ωB97X-D3(BJ) predicts that gaseous NbF3Cl2 (name: dichlorotrifluoroniobium) has a shortest Nb-F distance (center to ligand) of 1.835 Å, a longest Nb-F distance (center to ligand) of 1.864 Å, a Nb-Cl distance (center to ligand) of 2.254 Å, a Cl-Nb-Cl angle of 116 degrees, a smallest Cl-Nb-F angle of 91 degrees and a largest Cl-Nb-F angle of 122 degrees.
PBE0-D3(BJ) gives gaseous NbF5(PMe3) a shortest Nb-F distance (centre to ligand) of 1.856 Å, a longest Nb-F distance (centre to ligand) of 1.872 Å, a Nb-P distance (centre to ligand) of 2.713 Å, an intrinsic atomic orbital charge on the central Nb of 2.06 e and a Bader charge on the central Nb of 3.06 e.